{"compound": "CuAuS4", "space_group": "P2/c", "method": "r2SCAN", "elastic constant C46 [GPa]": -1.6}
{"compound": "vanadium oxydibromide", "space_group": "Immm", "method": "HSE06", "maximum absolute local magnetic moment on V (atomic-sphere integration) [μ_B]": 0.83, "maximum absolute local magnetic moment on O (atomic-sphere integration) [μ_B]": 0.11}
{"compound": "CaPtIn3", "space_group": "Pnma", "method": "r2SCAN", "main component Vzz of the EFG tensor at Ca [×10²¹ V/m²]": 2.00, "(Vxx − Vyy)/Vzz at the Ca site": 0.43, "Ca quadrupolar coupling magnitude [MHz]": 1.97, "highest pure quadrupole resonance frequency of calcium [MHz]": 0.414}
{"compound": "C10H8N2O3S", "space_group": "P-1", "method": "r2SCAN+rVV10", "energy spacing of the two uppermost valence bands [eV]": 0.00}
{"compound": "Hg2UCl5", "space_group": "I4/mmm", "method": "r2SCAN+rVV10", "centroid of the occupied Cl 3p PDOS (EF = 0) [eV]": -3.55}
{"compound": "Y6CoRh5", "space_group": "Cmmm", "method": "r2SCAN", "average net Bader charge per Y atom [e]": 1.59, "average net Bader charge per Co atom [e]": -1.11, "average net Bader charge per Rh atom [e]": -1.68}
{"compound": "Li6Co2O7", "space_group": "P-1", "method": "r2SCAN+U", "Co 3d electron count per atom (filled states)": 6.9, "barycentre of the filled part of the Co 3d band referenced to the valence band edge Ev [eV]": -3.49, "O 2p electron count per atom (filled states)": 5.1, "barycentre of the filled part of the O 2p band referenced to the valence band edge Ev [eV]": -2.45}
{"compound": "BaCuVTe3", "space_group": "Cmcm", "method": "r2SCAN+rVV10", "Drude plasma frequency [eV]": 1.16, "root-mean-square Fermi velocity [×10⁵ m/s]": 1.62, "ρλ [×10⁻¹⁶ Ω m²]": 81.9, "minimum unscreened plasma frequency [eV]": 0.65, "largest principal plasma frequency [eV]": 1.38, "ρλ product along the best axis [×10⁻¹⁶ Ω m²]": 54.8}
{"compound": "Rb2YF5", "space_group": "Pnma", "method": "r2SCAN", "distance to the convex hull [meV per atom]": 0.0, "cohesive energy of the solid [eV/atom]": 5.00, "ρ_calc [g/cm3]": 4.15}
{"compound": "SrMg3Pd", "space_group": "Pm-3m", "method": "r2SCAN", "real part of the dielectric function at 633 nm": -1.6, "imaginary part of the dielectric function at 633 nm": 14}
{"compound": "Sc2Rh3Sn", "space_group": "P-3m1", "method": "r2SCAN", "real part of the dielectric function at 633 nm": 0.97, "imaginary part of the dielectric function at 633 nm": 14}
{"compound": "NdCoSi3", "space_group": "I4mm", "method": "r2SCAN", "elastic shear modulus [GPa]": 76.6, "E-modulus [GPa]": 191, "Poisson coefficient": 0.25, "ρ_calc [g/cm3]": 5.88, "bulk modulus under hydrostatic loading [GPa]": 126, "AU": 0.01}
{"compound": "HfPdIn2", "space_group": "P4/mmm", "method": "r2SCAN", "calculated band gap including spin-orbit coupling [eV]": 0.00}
{"compound": "Sc2MgPt", "space_group": "P4/mmm", "method": "r2SCAN", "elastic constant C11 [GPa]": 141, "elastic constant C12 [GPa]": 71.7, "elastic constant C13 [GPa]": 58.0, "elastic constant C33 [GPa]": 76.1, "elastic constant C44 [GPa]": 53.3, "elastic constant C66 [GPa]": 50.7}
{"compound": "ZnNiCr4Se8", "space_group": "F-43m", "method": "HSE06", "calculated smallest direct band-gap energy Eg,dir [eV]": 1.28}
{"compound": "Ta6NbRh", "space_group": "Amm2", "method": "r2SCAN", "calculated band gap including spin-orbit coupling [eV]": 0.00}
{"compound": "CaB8O11(OH)4", "space_group": "P2_1", "method": "r2SCAN", "formation energy [eV/atom]": -2.36}
{"compound": "Sr2Ag4Zn3In", "space_group": "P-4m2", "method": "r2SCAN", "interband imaginary permittivity ε″ at 3 eV": 3.1, "interband imaginary permittivity ε″ at 5 eV": 3.7}
{"compound": "Hf2ZrCo3", "space_group": "Cmmm", "method": "r2SCAN", "magnetic moment per atom [Bohr magnetons per atom]": 0.49}
{"compound": "Er2Ni2In", "space_group": "Cmmm", "method": "r2SCAN", "Er 5d PDOS at EF (states/eV/Er atom)": 0.45, "Ni 3d PDOS at EF (states/eV/Ni atom)": 0.38, "In 5s PDOS at EF (states/eV/In atom)": 0.038, "In 5p PDOS at EF (states/eV/In atom)": 0.42}
{"compound": "NiPd3Cu4", "space_group": "Immm", "method": "r2SCAN", "Ni 3d electron count per atom (filled states)": 8.8, "centroid of the occupied Ni 3d PDOS (EF = 0) [eV]": -1.60, "Pd 4d electron count per atom (filled states)": 9.4, "centroid of the occupied Pd 4d PDOS (EF = 0) [eV]": -2.85, "Cu 3d electron count per atom (filled states)": 9.8, "centroid of the occupied Cu 3d PDOS (EF = 0) [eV]": -2.52}
{"compound": "Au5Sn4Sb", "space_group": "R-3m", "method": "r2SCAN", "unscreened Drude plasma energy [eV]": 8.32, "smallest principal value of unscreened ħω_p [eV]": 7.96, "lowest plasmon energy ħω_pl [eV]": 10.19, "plasmonic figure of merit −ε′/ε″ at 633 nm": 1.5, "solar absorptance at zero transmittance [%]": 14, "daylight transmission at 10 nm thickness [%]": 17}
{"compound": "BaPtAuBiSb", "space_group": "P2_1/m", "method": "r2SCAN+rVV10", "Ba 5p electron count per atom (filled states)": 6.0, "centroid of the occupied Ba 5p PDOS (EF = 0) [eV]": -13.70, "Pt 5d electron count per atom (filled states)": 9.1, "centroid of the occupied Pt 5d PDOS (EF = 0) [eV]": -3.34, "Au 5d electron count per atom (filled states)": 9.7, "centroid of the occupied Au 5d PDOS (EF = 0) [eV]": -4.62}
{"compound": "Hf10Ga6C", "space_group": "P-31m", "method": "r2SCAN", "reflectivity at 450 nm [%]": 42, "reflectivity at 550 nm [%]": 50, "reflectivity at 633 nm [%]": 49, "reflectivity at 650 nm [%]": 50}